DFT results

formula; space group; case; functional; remark; result
Rh5B4; P63/mmc; r2SCAN structure; HSE06 + Boltzmann transport with a constant mean free path; not checked against measurements; "transverse ordinary magnetoresistance Δρ/ρ0 (three-axis mean, B × mean free path = 100 T·nm) 2.5 %; transverse ordinary magnetoresistance Δρ/ρ0 (three-axis mean, B × mean free path = 1000 T·nm) 58 %; longitudinal orbital MR (three-axis average, field × mean free path = 100 T nm) 1.3 %; longitudinal orbital MR (three-axis average, field × mean free path = 1000 T nm) 20 %"
bare bixbyite In2O3(111); -; "C atom (in C3H9Si; bonded to 3 H and Si; one of 3 alike) of reacted SiMe3Cl (split into C3H9Si (on O) and Cl (on In)), coverage 0.56 per nm²"; r2SCAN+rVV10; other products may be lower; "internuclear distance of the carbon-hydrogen bond 1.09 Å; internuclear distance of the carbon-silicon bond 1.86 Å; vertical distance above the highest heavy atom of the adsorbate-free surface 2.6 Å"